DFT results

- OH-terminated α-cristobalite SiO₂(101) with 4.9 single Si-OH groups per nm², band of the Si-O stretch of O bonded to Mg and Si (the higher in wavenumber of 2 such; one mode per cell) at the reacting site before the step Mg-O-H* + HfCl4 → Mg-O-HfCl3* + HCl (earlier: MgCp2 binds at O-H and loses Cp as CpH, then H2O replaces the grafted group's Cp with OH, releasing CpH), lateral cell size 1.6 nm²: rev-vdW-DF2 (remark: such values missed their lab check in r2SCAN+rVV10; other bonds also changed, which the equation doesn't show) ω_harm 1071 cm^-1